C15 ZrZn2, neutral Zn-site vacancy, in the zinc-rich limit, using a cell of 24 atoms / PET-MAD-S 1.6 (machine-learned potential) / E_form 2.17 eV